Simulation summary

Within transition-state theory on rev-vdW-DF2//r2SCAN+rVV10, the reaction [C4H9S]* + LaCp3 → C5H5* + [C4H9S]La(C5H5)2* (LaCp3 = tris(cyclopentadienyl)lanthanum) at a full inhibitor layer of butanethiol (bound by BuSH + OH* → C4H9S* + H2O; 3.3 per nm²) on a-HfO$_{2}$ (6.7 OH/nm²) (in-plane cell area 1.19 nm², pressure of the gas 10 Pa) (remark: not checked against measurements; an unconfirmed saddle; one patch of a glass that a learned potential made; with estimated vibrations) is found to have an E$_{a}$(from adsorbed state, 250 °C) in the Arrhenius rate law of 1.20 eV, a log10 k$_{fwd}$ (k$_{fwd}$ in s⁻¹, adsorbed reactant) at 250 °C of 1.6 and a log10 of the forward turnover frequency in s⁻¹ at 250 °C, neglecting the reverse reaction of -4.3.